At the r2SCAN+U level, Ho5Mn2O12 in C2/m shows a mass per unit volume of 7.96 g/cm³, a decomposition energy (negative if stable) of 8 meV atom⁻¹ and a N(E$_{F}$) of 0.37 per eV per atom. At the DFT-r2SCAN level, Y$_{12}$Co$_{35}$GaB$_{24}$ in Cmmm, no. 65 shows a mass per unit volume of 7.36 g/cm³, a decomposition energy (negative if stable) of 57 meV atom⁻¹, a cohesion energy of 5.48 eV per atom and a N(E$_{F}$) of 0.22 per eV per atom. According to DFT-r2SCAN, BaCuScS$_{3}$ in Cmcm, no. 63 has a mass per unit volume of 4.43 g/cm³, a decomposition energy (negative if stable) of -75 meV atom⁻¹ and a cohesion energy of 5.03 eV per atom. At the DFT-r2SCAN level, TlBa$_{2}$IrNb$_{2}$O$_{9}$ in R$\bar{3}$m, no. 166 shows a mass per unit volume of 7.56 g/cm³, a decomposition energy (negative if stable) of 100 meV atom⁻¹ and a cohesion energy of 5.90 eV per atom.